Ba4Hf3ZrS12 [P-1]
functional: HSE06@PBE
calculated lowest direct band-gap energy E_dir: 2.156 eV

AgCuBr2 [P3m1], +0.5% biaxial strain in the (0001) plane
functional: optB88-vdW
calculated lowest direct band-gap energy E_dir: 0.668 eV

ordered Ba0.5Sr0.5ZrO3 [P4/mmm], +2% biaxial strain parallel to (001), zero out-of-plane strain
functional: HSE06@PBE
calculated lowest direct band-gap energy E_dir: 5.313 eV

Ga2InScO6 [P3m1], P = 6 GPa
functional: GW (G₀W₀@PBE)
calculated lowest direct band-gap energy E_dir: 3.655 eV